When RhNi$_7$ (Fm$\bar{3}$m, no. 225) (-2.4% biaxial strain in the (001) plane) is calculated with WC, the net spin moment is 0.62 μ_B/atom.

When MnTe$_2$ (manganese ditelluride) (Cmce, no. 64) (-0.8% biaxial strain in the (001) plane) is calculated with DFT-HSE06, the net spin moment is 1.05 μ_B/atom.